Within r²SCAN+rVV10, CuCdBeAlTe4 (I-4) is found to have a bulk modulus of 54 GPa.